DFT results

1. bare TiN(100), reaction AlMe2(OiPr) → AlMe(OiPr)* + Me* (AlMe2(OiPr) = isopropoxodimethylaluminium), 1.16 nm² cell: r2SCAN+rVV10 d$_{TS}$(Al–C) of the bond cleaved in the reaction 3.45 Å, lower limit of the transition-state imaginary frequency 187 cm^-1
2. H-covered 4H-SiC(000-1), reaction Al(CH3)3(g) + H* → Al(CH3)2* + CH4(g) (exchange with a surface group; the two bonds swap partners) at a surface C atom, 0.98 nm² cell: r2SCAN+rVV10 TS bond length of the new Al-C bond 2.20 Å, TS bond length of the new C-H bond 1.53 Å, TS bond length of the scissile Al-C bond 2.11 Å, TS bond length of the scissile C-H bond 1.46 Å, TS imaginary frequency (lower bound) 1353 cm^-1